Within ωB97M-V/SMD//B3LYP-D4, the second activated complex formed when an aqueous OH⁻ ion cleaves the silicon–oxygen bond of the SiO₂ model compound Si(OH)₂F-OSi(OH)₃ (4 further explicit waters, etchant at 1 mol/L, associative path; at this point: Si-O breaks) is found to have a Si-O Wiberg bond order (bond to the leaving group) of 0.23, an IAO charge on the central Si atom of 1.94 e and an IAO partial charge of the leaving oxygen atom of -1.04 e. Within ωB97M-V/SMD//B3LYP-D4, the first transition state in the aqueous cleavage of the Si-O bond of Si(CH2NH2)(OH)2-OSiH3 (a cluster model of a low-k film or a silane's monolayer) by water (helped by H3PO4) (3 further explicit waters, etchant at 1 mol/L, associative path; at this point: Si-O forms) is found to have a Si-O Wiberg bond order (bond to the leaving group) of 0.65, an IAO charge on the central Si atom of 1.80 e, an IAO partial charge of the leaving oxygen atom of -1.03 e and a WBI of the forming Si–O bond of 0.21. Within ωB97M-V/SMD//B3LYP-D4, the third transition state of the Si-O cleavage reaction in the aqueous etching of SiO₂ by HF (modeled with the Si(OSiH₃)₂(OH)-OH cluster) (3 further explicit waters, etchant at 1 mol/L, associative path; at this point: Si-O breaks) is found to have a Si-O Wiberg bond order (bond to the leaving group) of 0.23, an IAO charge on the central Si atom of 1.95 e and an IAO partial charge of the leaving oxygen atom of -0.73 e. the fourth transition state in the aqueous cleavage of the Si-O bond of SiF3-OGe(OH)3 (a cluster model of SiGe's oxide) by HF with H3O⁺ (3 further explicit waters, etchant at 1 mol/L, its parts already together, associative path; at this point: Si-O breaks) was studied in ωB97M-V/SMD//B3LYP-D4, where its Si-O Wiberg bond order (bond to the leaving group) equals 0.04, its IAO charge on the central Si atom equals 2.07 e and its IAO partial charge of the leaving oxygen atom equals -0.84 e. the second transition state in the aqueous cleavage of the Si-O bond of SiF2-O in the ring SiF2O(SiH2O)4 (a cluster model of SiO2) by water (3 further explicit waters, in pure water, associative path; at this point: H transfer) was studied in ωB97M-V/SMD//B3LYP-D4, where its Si-O Wiberg bond order (bond to the leaving group) equals 0.68, its IAO charge on the central Si atom equals 1.96 e and its IAO partial charge of the leaving oxygen atom equals -1.01 e. Within ωB97M-V/SMD//B3LYP-D4, the intermediate in the aqueous cleavage of the Si-O bond of Si(OH)3-OSiH3 (a cluster model of SiO2) by water (helped by NH3) (3 further explicit waters, etchant at 1 mol/L, associative path; at this point: adduct) is found to have a Si-O Wiberg bond order (bond to the leaving group) of 0.52, an IAO charge on the central Si atom of 1.85 e and an IAO partial charge of the leaving oxygen atom of -1.02 e. Within ωB97M-V/SMD//B3LYP-D4, the third intermediate in the aqueous cleavage of the Si-O bond of SiF3-OSiH3 (a cluster model of SiO2) by OH⁻ (3 further explicit waters, etchant at 1 mol/L, associative path; at this point: adduct) is found to have a Si-O Wiberg bond order (bond to the leaving group) of 0.31, an IAO charge on the central Si atom of 1.94 e and an IAO partial charge of the leaving oxygen atom of -0.84 e. Within ωB97M-V/SMD//B3LYP-D4, TS3 for Si–O bond cleavage in Si(OSiH₃)₃-OH (SiO₂ cluster model) by aqueous NH₂O⁻ (3 further explicit waters, etchant at 1 mol/L, associative path; at this point: Si-O breaks and H transfer) is found to have a Si-O Wiberg bond order (bond to the leaving group) of 0.40, an IAO charge on the central Si atom of 1.78 e and an IAO partial charge of the leaving oxygen atom of -0.79 e. Within ωB97M-V/SMD//B3LYP-D4, the third transition state of the Si-O cleavage reaction in the aqueous etching of SiO₂ by H₃PO₄ (modeled with the Si(OSiH₃)(OH)F-OSiH₃ cluster) (3 further explicit waters, etchant at 1 mol/L, associative path; at this point: Si-O breaks) is found to have a Si-O Wiberg bond order (bond to the leaving group) of 0.20, an IAO charge on the central Si atom of 1.96 e and an IAO partial charge of the leaving oxygen atom of -0.88 e. the second transition state in the aqueous cleavage of the Si-O bond of SiF3-OSi(CH3)3 (a cluster model of a silylated oxide or low-k film) by water (helped by H3PO4) (3 further explicit waters, etchant at 1 mol/L, associative path; at this point: H transfer) was studied in ωB97M-V/SMD//B3LYP-D4, where its Si-O Wiberg bond order (bond to the leaving group) equals 0.72, its IAO charge on the central Si atom equals 2.00 e and its IAO partial charge of the leaving oxygen atom equals -1.01 e. the third intermediate in the aqueous cleavage of the Si-O bond of Si(OH)2F-OSi(OH)3 (a cluster model of SiO2) by water (3 further explicit waters, in pure water, associative path; at this point: adduct) was studied in ωB97M-V/SMD//B3LYP-D4, where its Si-O Wiberg bond order (bond to the leaving group) equals 0.37, its IAO charge on the central Si atom equals 1.93 e and its IAO partial charge of the leaving oxygen atom equals -0.86 e. the second transition state in the aqueous cleavage of the Si-O bond of Si(OH)F2-OH by F⁻ (3 further explicit waters, etchant at 1 mol/L, associative path; at this point: Si-O forms) was studied in ωB97M-V/SMD//B3LYP-D4, where its Si-O Wiberg bond order (bond to the leaving group) equals 0.62, its IAO charge on the central Si atom equals 1.97 e, its IAO partial charge of the leaving oxygen atom equals -0.88 e and its WBI of the forming Si–O bond equals 0.15. Within ωB97M-V/SMD//B3LYP-D4, the second intermediate in the aqueous cleavage of the Si-O bond of SiF3-OSi(OH)3 (a cluster model of SiO2) by acid hydrolysis with H3O⁺ (3 further explicit waters, etchant at 1 mol/L, associative path; at this point: adduct) is found to have a Si-O Wiberg bond order (bond to the leaving group) of 0.66, an IAO charge on the central Si atom of 2.02 e and an IAO partial charge of the leaving oxygen atom of -1.02 e. Within ωB97M-V/SMD//B3LYP-D4, Si(NH₂)₃-OSiH₃(aq) (prior to attack on the bond marked by the dash) is found to have a Si-O Wiberg bond order (bond to the leaving group) of 0.67, an IAO charge on the central Si atom of 1.79 e, an IAO partial charge of the leaving oxygen atom of -1.03 e, an orbital energy of the HOMO of -9.337 eV and an energy of the lowest unoccupied molecular orbital (which may be diffuse) of 0.830 eV. the second activated complex formed when an aqueous HF₂⁻ ion cleaves the silicon–oxygen bond of the SiO₂ model compound Si(OH)₃-OSi(OH)₃ (2 further explicit waters, etchant at 1 mol/L, associative path; at this point: Si-O breaks and H transfer) was studied in ωB97M-V/SMD//B3LYP-D4, where its Si-O Wiberg bond order (bond to the leaving group) equals 0.38, its IAO charge on the central Si atom equals 1.92 e and its IAO partial charge of the leaving oxygen atom equals -0.94 e. Within ωB97M-V/SMD//B3LYP-D4, the first transition state in the aqueous cleavage of the Si-O bond of Si(OH)3-OB(OH)3⁻ (a cluster model of borosilicate glass) by acid hydrolysis with H3O⁺ (3 further explicit waters, etchant at 1 mol/L, associative path; at this point: Si-O forms) is found to have a Si-O Wiberg bond order (bond to the leaving group) of 0.54, an IAO charge on the central Si atom of 1.91 e, an IAO partial charge of the leaving oxygen atom of -0.76 e and a WBI of the forming Si–O bond of 0.22. Within ωB97M-V/SMD//B3LYP-D4, the third transition state in the aqueous cleavage of the Si-O bond of Si(OH)3-OSi(OH)3 (a cluster model of SiO2) by HF with HCl (3 further explicit waters, etchant at 1 mol/L, its parts already together, associative path; at this point: Si-O breaks) is found to have a Si-O Wiberg bond order (bond to the leaving group) of 0.20, an IAO charge on the central Si atom of 1.97 e and an IAO partial charge of the leaving oxygen atom of -0.88 e. Within ωB97M-V/SMD//B3LYP-D4, the second transition state in the aqueous cleavage of the Si-O bond of Si(OH)2F-OSiH3 (a cluster model of SiO2) by acid hydrolysis with H3O⁺ (4 further explicit waters, etchant at 1 mol/L, associative path; at this point: H transfer) is found to have a Si-O Wiberg bond order (bond to the leaving group) of 0.69, an IAO charge on the central Si atom of 1.93 e and an IAO partial charge of the leaving oxygen atom of -1.03 e. the fifth transition state in the aqueous cleavage of the Si-O bond of SiF3-OSi(OH)3 (a cluster model of SiO2) by F⁻ with NH4⁺ (3 further explicit waters, etchant at 1 mol/L, its parts already together, associative path; at this point: Si-O breaks) was studied in ωB97M-V/SMD//B3LYP-D4, where its Si-O Wiberg bond order (bond to the leaving group) equals 0.10, its IAO charge on the central Si atom equals 2.02 e and its IAO partial charge of the leaving oxygen atom equals -0.90 e. TS2 (Si–O hydrolysis by H2O, SiO₂ model cluster Si(OSiH₃)₃-OSiH₃, aqueous phase) (3 further explicit waters, in pure water, associative path; at this point: H transfer) was studied in ωB97M-V/SMD//B3LYP-D4, where its Si-O Wiberg bond order (bond to the leaving group) equals 0.54, its IAO charge on the central Si atom equals 1.87 e and its IAO partial charge of the leaving oxygen atom equals -1.00 e. the second transition state in the aqueous cleavage of the Si-O bond of Si(OH)3-OH by water (3 further explicit waters, in pure water, associative path; at this point: 2 H transfers) was studied in ωB97M-V/SMD//B3LYP-D4, where its Si-O Wiberg bond order (bond to the leaving group) equals 0.63, its IAO charge on the central Si atom equals 1.87 e and its IAO partial charge of the leaving oxygen atom equals -0.89 e. Within ωB97M-V/SMD//B3LYP-D4, the fourth transition state in the aqueous cleavage of the Si-O bond of SiF3-OGe(OH)3 (a cluster model of SiGe's oxide) by F⁻ (3 further explicit waters, etchant at 1 mol/L, associative path; at this point: Si-O breaks) is found to have a Si-O Wiberg bond order (bond to the leaving group) of 0.11, an IAO charge on the central Si atom of 2.02 e and an IAO partial charge of the leaving oxygen atom of -0.85 e. the second intermediate in the aqueous cleavage of the Si-O bond of Si(OSiH3)2(OH)-OSiH3 (a cluster model of SiO2) by HF2⁻ with NH4⁺ (3 further explicit waters, etchant at 1 mol/L, its parts already together, associative path; at this point: adduct) was studied in ωB97M-V/SMD//B3LYP-D4, where its Si-O Wiberg bond order (bond to the leaving group) equals 0.38, its IAO charge on the central Si atom equals 1.90 e, its IAO partial charge of the leaving oxygen atom equals -0.87 e and its WBI(Si–F, new bond) equals 0.49. Within ωB97M-V/SMD//B3LYP-D4, the second transition state in the aqueous cleavage of the Si-O bond of Si(OSiH3)(OH)F-OSiH3 (a cluster model of SiO2) by acid hydrolysis with H3O⁺ (3 further explicit waters, etchant at 1 mol/L, associative path; at this point: 2 H transfers) is found to have a Si-O Wiberg bond order (bond to the leaving group) of 0.51, an IAO charge on the central Si atom of 1.93 e and an IAO partial charge of the leaving oxygen atom of -0.97 e. the third transition state of the Si-O cleavage reaction in the aqueous etching of SiO₂ by HF (modeled with the Si(OSiH₃)₂(OCH₃)-OSiH₃ cluster) (3 further explicit waters, etchant at 1 mol/L, associative path; at this point: Si-O breaks) was studied in ωB97M-V/SMD//B3LYP-D4, where its Si-O Wiberg bond order (bond to the leaving group) equals 0.21, its IAO charge on the central Si atom equals 1.94 e and its IAO partial charge of the leaving oxygen atom equals -0.86 e. Within ωB97M-V/SMD//B3LYP-D4, the first transition state in the aqueous cleavage of the Si-O bond of SiF3-OSi(OH)3 (a cluster model of SiO2) by water (helped by ethylenediamine) (3 further explicit waters, etchant at 1 mol/L, associative path; at this point: Si-O forms) is found to have a Si-O Wiberg bond order (bond to the leaving group) of 0.81, an IAO charge on the central Si atom of 2.10 e, an IAO partial charge of the leaving oxygen atom of -1.02 e and a WBI of the forming Si–O bond of 0.12. Within ωB97M-V/SMD//B3LYP-D4, the second transition state in the aqueous cleavage of the Si-O bond of Si(OH)2F-OSi(OH)3 (a cluster model of SiO2) by HO2⁻ (keeping its O-O bond) (3 further explicit waters, etchant at 1 mol/L, associative path; at this point: Si-O breaks) is found to have a Si-O Wiberg bond order (bond to the leaving group) of 0.21, an IAO charge on the central Si atom of 1.93 e and an IAO partial charge of the leaving oxygen atom of -1.03 e. Within ωB97M-V/SMD//B3LYP-D4, the second activated complex formed as HF splits the silicon–oxygen bond of Si(OSiH₃)₂(OH)-OH (a cluster mimicking SiO₂) in aqueous solution (3 further explicit waters, etchant at 1 mol/L, associative path; at this point: 2 H transfers) is found to have a Si-O Wiberg bond order (bond to the leaving group) of 0.51, an IAO charge on the central Si atom of 1.90 e and an IAO partial charge of the leaving oxygen atom of -0.84 e. Within ωB97M-V/SMD//B3LYP-D4, the second activated complex formed as H₃PO₄ splits the silicon–oxygen bond of Si(OSiH₃)₂F-OSiH₃ (a cluster mimicking SiO₂) in aqueous solution (3 further explicit waters, etchant at 1 mol/L, associative path; at this point: H transfer) is found to have a Si-O Wiberg bond order (bond to the leaving group) of 0.45, an IAO charge on the central Si atom of 1.91 e and an IAO partial charge of the leaving oxygen atom of -0.91 e. Within ωB97M-V/SMD//B3LYP-D4, the third transition state in the aqueous cleavage of the Si-O bond of SiF3-OSi(NH2)3 (a cluster model of silicon oxynitride) by HF with H3O⁺ (3 further explicit waters, etchant at 1 mol/L, its parts already together, associative path; at this point: H transfer) is found to have a Si-O Wiberg bond order (bond to the leaving group) of 0.48, an IAO charge on the central Si atom of 1.97 e and an IAO partial charge of the leaving oxygen atom of -0.99 e. the first intermediate in the aqueous cleavage of the Si-O bond of Si(OH)2F-OSi(OH)3 (a cluster model of SiO2) by NH2OH (by its O) (3 further explicit waters, etchant at 1 mol/L, associative path; at this point: adduct) was studied in ωB97M-V/SMD//B3LYP-D4, where its Si-O Wiberg bond order (bond to the leaving group) equals 0.67, its IAO charge on the central Si atom equals 1.92 e and its IAO partial charge of the leaving oxygen atom equals -1.03 e. the fourth transition state in the aqueous cleavage of the Si-O bond of Si(OSiH3)F2-OSiH3 (a cluster model of SiO2) by NH3 (3 further explicit waters, etchant at 1 mol/L, associative path; at this point: Si-O breaks) was studied in ωB97M-V/SMD//B3LYP-D4, where its Si-O Wiberg bond order (bond to the leaving group) equals 0.07, its IAO charge on the central Si atom equals 1.94 e and its IAO partial charge of the leaving oxygen atom equals -0.91 e.